Calculated properties

compound  case  method  remark  segregation energy from an interstitial site in bulk CoSi (negative if bound) (most stable site) [eV]
interstitial B at the coincidence interface of B20 CoSi(001) with two sheets of graphene  one solute atom per 0.77 nm², matched at 4:15 surface cells, rotated by 15°, graphene strained by 0.8% and -3%  RPBE+D4  not checked against measurements; an idealized interface, with no sites tried inside the graphene; the interface was relaxed in a higher electronic state  -1.54